DFT results

Q: What does HSE06 give for Ta replacing Sn next to the Sn vacancy in cassiterite (SnO2) (remark: Ta_Sn–v_Sn(+2) can rearrange into a lower defect; the host may rearrange around Ta_Sn–v_Sn(+2); a lower state of Ta_Sn–v_Sn(+2) may be missing; Ta_Sn–v_Sn(+1) can rearrange into a lower defect; the host may rearrange around Ta_Sn–v_Sn(+1); Ta_Sn–v_Sn can rearrange into a lower defect)?
A: The (2+/+) defect level above the top of the valence band is 1.30 eV and the (2+/+) defect level below the bottom of the conduction band is 1.54 eV.

Task: estimate the PBE0 result for Ba on Hf's site next to Sn on Hf's site in monoclinic HfO2 [P21/c].
Answer: (−/2−) defect level above the top of the valence band 2.10 eV

Q: What does r²SCAN with HSE06 band edges give for Si vacancy in 2H-SiC [P63mc] (in the growth that favours it most)?
A: The formation energy E_f of the defect with charge -4 for a Fermi level at the top of the valence band is 16.61 eV.

Task: estimate the r²SCAN with HSE06 band edges result for Fe replacing Cu in Cu2CdGeSe3S [No. 8].
Answer: (+/0) defect level above the top of the valence band 0.92 eV and donor ionization energy (+/0) 0.10 eV

Task: estimate the r²SCAN with HSE06 band edges result for Nb on Lu's site in scheelite LuNbO4 [I41/a] (remark: further charges may be stable).
Answer: unpaired electron number in the q = +2 state 0.00, unpaired electron number in the q = +1 state 1 and unpaired electron number in the q = 0 state 2

Task: estimate the r2SCAN result for Si on Sb's site next to a vacancy of Sb in zinc-blende GaSb [F-43m] (remark: Si_Sb–v_Sb can rearrange into a lower defect).
Answer: (2+/0) defect level above the top of the valence band -0.14 eV

Task: estimate the r²SCAN+rVV10 result for In2S3 [C2/m].
Answer: vertical distance between the top and bottom atoms of a layer 8.78 angstrom, basal spacing of the crystal 10.18 angstrom and shortest interlayer contact distance d_min 3.60 angstrom

Q: What does r2SCAN give for the La4Pd3Ga (010) surface [No. 25] (outermost layer La2PdGa, subsurface La2Pd2)?
A: The work function is 3.11 eV.

Q: What does r²SCAN with HSE06 band edges give for interstitial S in CdBeS2 [Pna21]?
A: The free-to-bound emission linewidth at 300 K (hole capture in charge state -2) is 0.49 eV.

Q: What does r2SCAN give for the (001) surface of Zr8N5 [P-4m2] (ending in Zr over ZrN)?
A: The work function is 3.19 eV.

Q: What does r²SCAN with HSE06 band edges give for F replacing S in Ag2Ga2Se3S [No. 5]?
A: The zero-phonon energy for hole capture at a centre of charge -1 is 0.88 eV, the d_FC (hole capture, initial charge state -1) is 0.30 eV, the mean phonon energy of the q → q + 1 hole-capture transition with q = -1 is 18 meV, the HR factor S, lower limit (h⁺ capture, charge state -1) is 17.1, the classical activation energy for non-radiative capture of a hole by the defect with charge -1 is 0.27 eV and the PL peak position for radiative hole capture by the -1 charge state is 0.58 eV.

Task: estimate the r2SCAN result for the (0001) surface of LaScRh2Ga2 [P-3m1] (ending in half a plane of La over Ga).
Answer: work function 1.81 eV